Computed values

At the transition-state theory on rev-vdW-DF2//r2SCAN+rVV10 level, the reaction C4H7O2* + H2O → nPrCOOH + OH* at a full inhibitor layer of butanoic acid (bound by nPrCOOH + OH* → C4H7O2* + H2O; 3.4 per nm²) on non-crystalline SiO2 with 4.1 surface OH groups per square nanometer (1.45 nm² slab cell, gas phase at 10 Pa) (remark: r2SCAN+rVV10 missed its lab check on layers' densities and losses; a higher saddle may lie on the way; one patch of a glass that a learned potential made; the slab has a lower form) shows an Arrhenius activation energy of the reaction from the adsorbed state at 250 °C of 0.86 eV, a log10 of the first-order rate constant for reaction of the adsorbed species, in s⁻¹, at 250 °C of 3.7, a log10(k_rev/s⁻¹) at 250 °C of 2.0 and a log10 of the reaction probability at 250 °C of -9.0.
According to transition-state theory on r2SCAN+rVV10, the reaction HfCl4 → HfCl3* + Cl* at a full inhibitor layer of 3-hexyne (bound by hexyne → C6H9* + ½ H2; 3.4 per nm²), less one molecule per cell, on Co(0001) (clean surface) (1.47 nm² slab cell, gas phase at 10 Pa) (remark: not checked against measurements; from a constrained structure, not a true saddle; the top may be a constrained point on the way into the layer; with estimated vibrations) has an Arrhenius activation energy of the reaction from the adsorbed state at 250 °C of 0.03 eV, a log10 of the first-order pre-exponential factor for reaction of the adsorbed species in s⁻¹ at 250 °C of 12.4, a log10 of the first-order rate constant for reaction of the adsorbed species, in s⁻¹, at 250 °C of 12.1 and a log10(k_rev/s⁻¹) at 250 °C of 9.8.
At the transition-state theory on optB88-vdW//r2SCAN+rVV10 level, the reaction Co(CO)3(NO) → O* + C3CoNO3* at a full inhibitor layer of aniline (bound by aniline → C6H6N* + ½ H2; 4.5 per nm²), less one molecule per cell, on clean TiN(100) (1.78 nm² slab cell, gas phase at 10 Pa) (remark: not checked against measurements; from a constrained structure, not a true saddle; the top may be a constrained point on the way into the layer; with estimated vibrations) shows an Arrhenius activation energy of the reaction from the adsorbed state at 250 °C of 0.04 eV, a log10 of the first-order rate constant for reaction of the adsorbed species, in s⁻¹, at 250 °C of 10.6, a log10(k_rev/s⁻¹) at 250 °C of 2.1 and a log10 of the reaction probability at 250 °C of -3.6.
At the transition-state theory on rev-vdW-DF2//r2SCAN+rVV10 level, the reaction MoO2Br* + H2 → MoHO2* + HBr on hydroxylated monoclinic ZrO2(-111), with 4.5 bridging OH per nm², carrying the product of O-H* + MoO2Br2 → O-MoO2Br* + HBr (1.33 nm² cell, gas at 10 Pa) (remark: not checked against measurements; the adsorbed and transition states count from slightly different forms of the surface; the reference surface relaxed to a lower form) shows an Arrhenius activation energy of the reaction from the adsorbed state at 250 °C of 1.59 eV and a log10 of the first-order rate constant for reaction of the adsorbed species, in s⁻¹, at 250 °C of -3.9.
At the transition-state theory on r2SCAN+rVV10 level, the reaction HfCl4 → HfCl3* + Cl* at a full inhibitor layer of 1,2-ethanedithiol (bound by ethanedithiol → C2H5S2* + ½ H2; 3.2 per nm²), less one molecule per cell, on Ru(0001) (clean surface) (1.57 nm² slab cell, gas phase at 10 Pa) (remark: not checked against measurements; from a constrained structure, not a true saddle; with estimated vibrations) shows an Arrhenius activation energy of the reaction from the adsorbed state at 250 °C of 0.17 eV, a log10 of the first-order pre-exponential factor for reaction of the adsorbed species in s⁻¹ at 250 °C of 13.1, a log10 of the first-order rate constant for reaction of the adsorbed species, in s⁻¹, at 250 °C of 11.4, a log10(k_rev/s⁻¹) at 250 °C of 9.7 and a log10 of forward reaction events per site per second at 250 °C, disregarding the reverse reaction of 4.1.
According to transition-state theory on rev-vdW-DF2//r2SCAN+rVV10, the reaction HfCp(NMe2)3 → Hf(C5H5)(NMe2)2* + NMe2* (HfCp(NMe2)3 = (cyclopentadienyl)tris(dimethylamido)hafnium) on clean TiC(100) (1.21 nm² slab cell, gas phase at 10 Pa) (remark: this method missed its lab check on sticking probabilities; a higher saddle may lie on the way; crowded by its periodic images; the saddle covers only part of the step; the saddle may be that of another motion) has an Arrhenius activation energy of the reaction from the adsorbed state at 250 °C of 0.38 eV, a log10 of the first-order rate constant for reaction of the adsorbed species, in s⁻¹, at 250 °C of 9.1, a log10(k_rev/s⁻¹) at 250 °C of 6.5 and a log10 of forward reaction events per site per second at 250 °C, disregarding the reverse reaction of 1.8.
According to transition-state theory on optB88-vdW//r2SCAN+rVV10, the reaction O-H* + Hf(NO3)4 → O-Hf(NO3)3* + HNO3 at a full inhibitor layer of butanethiol (bound by BuSH + OH* → C4H9S* + H2O; 3.3 per nm²), less one molecule per cell, on non-crystalline HfO2 with 6.7 surface OH groups per square nanometer (1.19 nm² slab cell, gas phase at 10 Pa) (remark: not checked against measurements; a higher saddle may lie on the way; an unconfirmed saddle; one patch of a glass that a learned potential made; with estimated vibrations) has an Arrhenius activation energy of the reaction from the adsorbed state at 250 °C of 0.44 eV, a log10 of the first-order rate constant for reaction of the adsorbed species, in s⁻¹, at 250 °C of 8.9 and a log10 of the reaction probability at 250 °C of 0.0.
According to transition-state theory on optB88-vdW//r2SCAN+rVV10, the reaction CoCp(CO)2 → C7H4CoO2* + H* (by C-H scission; CoCp(CO)2 = dicarbonyl(cyclopentadienyl)cobalt) on bare Cu(111) (0.88 nm² cell, gas at 10 Pa) (remark: r2SCAN+rVV10 missed its lab check on sticking probabilities; a structure isn't fully relaxed) has an Arrhenius activation energy of the reaction from the adsorbed state at 250 °C of 1.26 eV and a log10 of the first-order rate constant for reaction of the adsorbed species, in s⁻¹, at 250 °C of 1.1.
According to transition-state theory on rev-vdW-DF2//r2SCAN+rVV10, the reaction Mo(NtBu)2(NMe2)* + H2 → MoH(NtBu)2* + HNMe2 on amorphous Ta2O5 slab with a surface OH density of 4.7 nm⁻² after a single ligand exchange between (NtBu)2(NMe2)2Mo and O-H* giving O-Mo(NtBu)2(NMe2)* and Me2NH (1.27 nm² slab cell, gas phase at 10 Pa) (remark: not checked against measurements; one patch of a glass that a learned potential made; the reference surface relaxed to a lower form; the slab has a lower form) has an Arrhenius activation energy of the reaction from the adsorbed state at 250 °C of 1.10 eV, a log10 of the first-order rate constant for reaction of the adsorbed species, in s⁻¹, at 250 °C of -0.5, a log10(k_rev/s⁻¹) at 250 °C of 1.6, an Arrhenius desorption energy E_des of the gaseous product, T = 250 °C of 1.03 eV, a base-10 logarithm of the product desorption rate constant in s⁻¹ at 250 °C of 7.6 and a log10 of the reaction probability at 250 °C of -13.6.
At the transition-state theory on optB88-vdW//r2SCAN+rVV10 level, the reaction Mo(MeCp)(CO)2(NO) → Mo(MeCp)(CO)(NO)* + CO (Mo(MeCp)(CO)2(NO) = dicarbonyl(methylcyclopentadienyl)(nitrosyl)molybdenum) on OH-terminated a-MoO3 (4.1 OH/nm²) as a model for molybdenum native oxide (1.46 nm² slab cell, gas phase at 10 Pa) (remark: r2SCAN+rVV10 missed its lab check on sticking probabilities; an upper limit; from a constrained structure, not a true saddle; one patch of a glass that a learned potential made; with estimated vibrations) shows an Arrhenius activation energy of the reaction from the adsorbed state at 250 °C of 0.54 eV, a log10 of the first-order rate constant for reaction of the adsorbed species, in s⁻¹, at 250 °C of 6.7 and a log10 of the reaction probability at 250 °C of -2.0.
At the transition-state theory on rev-vdW-DF2//r2SCAN+rVV10 level, the reaction C4H10O3P* + H2O → BuPO3H2 + OH* at a full inhibitor layer of butylphosphonic acid (bound by BuPO3H2 + H* → PC4H10O3* + H2; 5.1 per nm²) on Si(100) (2×1) reconstructed surface with every dimer atom capped by one H (1.18 nm² slab cell, gas phase at 10 Pa) (remark: r2SCAN+rVV10 missed its lab check on layers' densities and losses) shows an Arrhenius activation energy of the reaction from the adsorbed state at 250 °C of 0.87 eV, a log10 of the first-order rate constant for reaction of the adsorbed species, in s⁻¹, at 250 °C of 3.5, a log10(k_rev/s⁻¹) at 250 °C of 0.5, an Arrhenius desorption energy E_des of the gaseous product, T = 250 °C of 1.13 eV, a base-10 logarithm of the product desorption rate constant in s⁻¹ at 250 °C of 9.9 and a log10 of the reaction probability at 250 °C of -10.1.
According to transition-state theory on optB88-vdW//r2SCAN+rVV10, the reaction Hf(NMe2)4 → C8H23HfN4* + H* (by C-H scission; Hf(NMe2)4 = tetrakis(dimethylamido)hafnium) on Ta(110) (clean surface) (1.23 nm² slab cell, gas phase at 10 Pa) (remark: r2SCAN+rVV10 missed its lab check on sticking probabilities) has an Arrhenius activation energy of the reaction from the adsorbed state at 250 °C of 0.35 eV, a log10 of the first-order rate constant for reaction of the adsorbed species, in s⁻¹, at 250 °C of 9.2, a log10(k_rev/s⁻¹) at 250 °C of -3.5 and a log10 of the reaction probability at 250 °C of 0.0.
At the transition-state theory on ωB97M-V//r2SCAN+rVV10 level, the reaction PH2(tBu) → PH(tBu)* + H* (PH2(tBu) = (tert-butyl)phosphine) on Ge(100)-(2×1), with one H on each dimer atom (1.28 nm² cell, gas at 10 Pa) (remark: r2SCAN+rVV10 missed its lab check on sticking probabilities) shows an Arrhenius activation energy of the reaction from the adsorbed state at 250 °C of 1.37 eV, a log10 of the first-order rate constant for reaction of the adsorbed species, in s⁻¹, at 250 °C of -1.3, a log10(k_rev/s⁻¹) at 250 °C of -0.5 and a log10 of forward reaction events per site per second at 250 °C, disregarding the reverse reaction of -9.9.
At the transition-state theory on rev-vdW-DF2//r2SCAN+rVV10 level, the reaction [C4H10O3P]H* + Ru(EtCp)2 → [C4H10O3P]Ru(EtCp)* + EtCpH (Ru(EtCp)2 = bis(ethylcyclopentadienyl)ruthenium) at a full inhibitor layer of butylphosphonic acid (bound by BuPO3H2 + OH* → PC4H10O3* + H2O; 3.8 per nm²) on disordered RuO2 adlayer on Ru(0001) with surface OH coverage of 3.8 per nm² (model of native RuOx on Ru) (1.57 nm² slab cell, gas phase at 10 Pa) (remark: not checked against measurements; a spectator ligand has slipped on or left its metal; from a constrained structure, not a true saddle; its electronic state is in doubt; one patch of a glass that a learned potential made; with estimated vibrations) shows an Arrhenius activation energy of the reaction from the adsorbed state at 250 °C of 2.95 eV, a log10 of the first-order rate constant for reaction of the adsorbed species, in s⁻¹, at 250 °C of -14.8, a log10(k_rev/s⁻¹) at 250 °C of 9.6 and a log10 of the reaction probability at 250 °C of -27.0.
According to transition-state theory on HSE06-D3(BJ)//r2SCAN+rVV10, the reaction O-H* + HfCl4 → O-HfCl3* + HCl at a full inhibitor layer of trimethoxy(propyl)silane (bound by Si(nPr)(OMe)3 + H* → SiC5H13O2* + CH4O; 2.0 per nm²), less one molecule per cell, on amorphous WO3 with 4.1 OH per nm² (a model of tungsten's native oxide) (1.46 nm² cell, gas at 10 Pa) (remark: not checked against measurements; an unconfirmed saddle; one patch of a glass that a learned potential made; with estimated vibrations) has an Arrhenius activation energy of the reaction from the adsorbed state at 250 °C of 1.34 eV, a log10 of the first-order rate constant for reaction of the adsorbed species, in s⁻¹, at 250 °C of 0.2 and a log10 of the reaction probability at 250 °C of -2.0.
According to transition-state theory on HSE06-D3(BJ)//r2SCAN+rVV10, the reaction GeCl4 → GeCl3* + Cl* (opening one of the surface's Si-Ge bonds) on Si0.5Ge0.5(100)-(2×1), with one Cl on each dimer atom (1.22 nm² cell, gas at 10 Pa) (remark: r2SCAN+rVV10 missed its lab check on sticking probabilities; a lower path may exist; one random arrangement of the alloy) has an Arrhenius activation energy of the reaction from the adsorbed state at 250 °C of 2.89 eV, a log10 of the first-order rate constant for reaction of the adsorbed species, in s⁻¹, at 250 °C of -15.5, a log10(k_rev/s⁻¹) at 250 °C of -4.7 and a log10 of forward reaction events per site per second at 250 °C, disregarding the reverse reaction of -24.5.